Crystal & System & Method & Remark & Adsorption energy (negative if bound) [eV] \\
\hline
XeF$_2$ on GaN(0001) with 75% of top Ga sites capped by NH$_2$ and 25% by NH$_3$ & coverage 0.95 per nm², intact & HSE06-D3//r²SCAN+rVV10 & not checked against measurements; the slab has an unscreened polarization field; at best metastable, as a reacted form is lower in r2SCAN+rVV10 & -0.32 \\